First-principles data

Calculations on the Va_O defect in monoclinic TeSeO4 (space group Cc) (site 4a at 0.5 0.25 0.82) with DD-RSH-CAM yield a (1-/2-) level relative to the valence band maximum of 4.26 eV and a (1-/2-) level's depth below the conduction band minimum of 0.98 eV.
Calculations on a (001)-oriented orthorhombic IST surface (space group Immm) (half a plane of InSb termination above In) with r2SCAN+rVV10 yield a surface energy per unit area of 0.58 J/m².